* KSmF4 in Pnma: DFT (r2SCAN) hole polaron level above the VBM 4.35 eV, energy gain upon hole self-trapping 1.77 eV, activation energy for hole hopping 0.447 eV